In₃GaN₃As (space group Pm, monoclinic)
functional: WC
formation energy per atom: -0.04 eV per atom